- Cr₁₂CoRu₃ [Fm3̄]: SevenNet-0 (machine-learned potential) v_t (polycrystal) 2.514 km/s, Debye temperature (elastic) 368.2 K